Within DFT-PBEsol, P substituting for S in Sc2FeO3S [P-6m2] (1 in 4) is found to have a density of states within about 0.4 eV of the Fermi level of 0.360 states/eV per atom, a spin polarisation near the Fermi level of -58.50 %, a net spin moment of the cell of 15.29 μB and a largest spin moment on one atom of 3.430 μB.
Within DFT-PBE, face-centered cubic Pt (remark: doubtful) is found to have a density of states within about 0.4 eV of the Fermi level of 1.560 states/eV per atom.
A substitutional N impurity at the O site in HfOTe [P3m1] (N doping level: 16.7%) was studied in DFT-PBEsol, where its density of states within about 0.4 eV of the Fermi level equals 0.220 states/eV per atom.
A substitutional Ga impurity at the Al site in B2 NiAl [Pm$\bar{3}$m] (1/16 substitution) was studied in DFT-PBEsol, where its density of states within about 0.4 eV of the Fermi level equals 0.450 states/eV per atom.